Task: estimate the r2SCAN+rVV10 result for Ba$_2$ZnSb$_2$ (011) covered by Ba$_3$GeO (010).
Answer: work of separation 0.845 J/m², shortest distance across 2.48 Å and interface dipole -1.57 eV

Task: estimate the r2SCAN+rVV10 with HSE06 band edges result for Pnma SrY2O4(100) on P3121 BiPO4(0001).
Answer: valence offset (film less substrate) 0.634 eV and conduction offset (film less substrate) 0.848 eV

Q: What does r2SCAN give for a TiSi$_2$ contact on Ge (111)?
A: The interface energy is 1.51 J/m².

Task: estimate the r2SCAN+rVV10 result for Ti$_2$O (0001) covered by Na (111).
Answer: work of separation 1.34 J/m², shortest distance across 2.30 Å and contact potential -2.62 eV

Task: estimate the r2SCAN+rVV10 result for BaSnO$_3$ (110) covered by AgAlSe$_2$ (101).
Answer: work of separation 1.48 J/m², shortest distance across 1.75 Å and interface dipole 0.900 eV

Task: estimate the r2SCAN+rVV10 result for TiRe (111) covered by Cu (111).
Answer: work of separation 3.68 J/m², shortest distance across 2.37 Å and contact potential 0.507 eV

Task: estimate the r2SCAN+rVV10 result for Fm-3m Au(111) on I-42m Zr3GeO8(101) (remark: this method failed a lab check: work of separation).
Answer: work of separation 0.923 J/m²

Q: What does r2SCAN+rVV10 with HSE06 band edges give for the Rh (111)–scheelite-structured CaMoO$_4$ (001) interface?
A: The electron barrier is 1.04 eV.